Simulation summary

α-phase Ga$_2$O$_3$ (R-3c) where Si occupies 1.56% of the Ga sites, dopant density 6.5 × 10²⁰ cm⁻³, periodic array of neutral dopants, at the undoped r2SCAN lattice, site symmetry 3 | r²SCAN (remark: not checked against measurements) | mean nearest-neighbor distance of Si: 1.829 Å | shortest nearest-neighbor distance of Si: 1.767 Å | longest nearest-neighbor distance of Si: 1.891 Å | displacement of Si from the lattice site: 0.12 Å | mean nearest-neighbor distance of the replaced atom in the undoped host: 1.999 Å